First-principles data

crystal; symmetry; theory; total energy with respect to the face-centered cubic phase [meV/atom]
hcp Ag; P6₃/mmc; GFN1-xTB (tight binding); -1.82